crystal  system  theory  remark  out-of-plane IR intensity per cell [km/mol]
low-cristobalite SiO2(101) (single-silanol coverage: 4.9 nm⁻²)  band of the S-H stretch of SH bonded to Hf (one mode per cell) at the reacting site after the step O-Hf(OMe)3* + H2S → O-Hf(OMe)2(SH)* + MeOH (earlier: Hf(OMe)4 monomer binds at O-H and loses OMe as MeOH), cell area 1.6 nm²  rev-vdW-DF2  not checked against measurements; the product may have lower forms  0.1